DFT results

B3LYP-D4/C-PCM with no outer waters predicts that aqueous-phase [Fe(C2H3O2)(H2O)5]2+ (octahedral, sextet, ligand bound by 1 carboxyl O; ligand, in any protonation state: acetate) has a r(Fe–O_carboxyl) of 1.904 Å, a shortest Fe–O(aqua) bond length of 2.038 Å and a max. iron–water bond length r(Fe–Ow) of 2.099 Å.